Calculated properties

According to r2SCAN, one added water molecule (whole or as two hydroxyls) in amorphous In-Ga-Zn oxide (In:Ga:Zn = 1:1:2) (charge 0, as two hydroxyls, with O bonded to Ga at 1.89 Å, Zn at 2.05 Å, and O bonded to Ga at 1.91 Å, In at 2.11 Å) (remark: a learned potential made the glass) has a highest harmonic wavenumber of the defect with the host atoms frozen of 3488 cm-1 and a ⟨q$_{Bader}$⟩ of those O atoms of -1.31 e.